compound	symmetry	system	method	remark	average electron effective mass [m_0]
MgGeO3	Pbca	-	MVS	-	0.39
triclinic C32H22Br2O2	P-1	-	TASK	doubtful	3.72
KHCl2	R-3m	-	hybrid DFT (HSE06)	-	0.50
monoclinic Cu2SiS3	-	(001) biaxial strain, ε = -1.5%	HSE12	-	0.31